With r2SCAN, we obtain for tetragonal TiNbWAl (110) (P4mm) (film 9.2 angstroms in thickness) a density of states within about 0.2 eV of the Fermi energy of 0.742 states/eV per atom.
Calculations on Na replacing Ca (next to 8 In, 3 Pt and 2 Sn) in monoclinic Ca₂Pt₂In₃Sn (Cm) (1 in every 8 substituted) with HSE06 yield a density of states within about 0.4 eV of the Fermi energy of 0.309 states/eV per atom.
With HISS, we obtain for orthorhombic lead monoxide (001) (P2₁2₁2₁) (film 13.0 angstroms in thickness) an electron affinity (EA) of 2.45 eV.
With PBEsol, we obtain for rhombohedral IrRh₂CoAl₄ (112̄0) (R3̄m) (film 6.2 angstroms in thickness) a magnetization M of 0.07 Bohr magnetons per atom.